tetragonal PbZrO$_{4}$ (No. 88), (112) surface plane; r2SCAN; surface energy 1.08 J/m2